Computed values

[PBEsol] HfS8Sn2Zr (No. 21) (remark: doubtful): hole effective mass (harmonic mean over directions) = 1.387 m_0